Computed values

| crystal | symmetry | system | functional | remark | rigid ΔW_sep per C atom (doped minus pure crystal) [eV] | σ_max of the rigid traction–separation curve [GPa] | relative change in maximum cleavage stress compared with the pristine crystal [%] |
|---|---|---|---|---|---|---|---|
| cubic Rh (rhodium) | Fm-3m, No. 225 | cleavage along a (111) plane decorated with C interstitials, carbon sheet concentration 4.0/nm², equivalent to 1 in every 4 primitive planar cells, neutral supercell, split at an interlayer distance of 2.19 Å | r²SCAN | not checked against measurements; r2SCAN probably overstates the clean faces' magnetism | -0.39 | 34.7 | 0.5 |